MnV7O12 (R-3, no. 148) by PBE+U -> formation energy per atom -2.31 eV atom⁻¹
TiHfY2O7 (Cm, no. 8), -1% biaxial strain in the (010) plane by DFT (PBE) -> m_h* (harmonic average over directions) 1.526 mₑ, E_strain 1.633 meV per atom, average in-plane normal stress (+ tensile, − compressive) -1.602 GPa
SnCuO2, two-dimensional (2D) nanosheet by DFT (PBEsol) (remark: doubtful) -> work function φ 4.97 eV
TiSrO3 (R3m, no. 160) by GW (G₀W₀@PBE) -> calculated band-gap energy 3.68 eV [experiment: TiSrO3 (perovskite): band gap = 3.2 eV (n-type anode, band-gap light photon energy)]